Calculated properties

formula & system & method & Ta-Cl bond length (bond that breaks during the reaction) [angstrom] & Mayer bond order of the reaction's scissile Ta–Cl bond & H-O bond length (bond that breaks during the reaction) [angstrom] & Mayer bond order of the reaction's scissile H–O bond & r(Ta–O) for the bond made in the reaction [angstrom] & tantalum-oxygen bond order from Mayer analysis for the bond that the reaction forms \\
\hline
encounter complex in the gas-phase protolytic reaction of Ta(CH₃)₃Cl₂ with CH₃OH yielding Ta(CH₃O)(CH₃)₃Cl and HCl & singlet state & ωB97X-D3(BJ) & 2.35 & 1.08 & 0.96 & 0.94 & 2.47 & 0.23 \\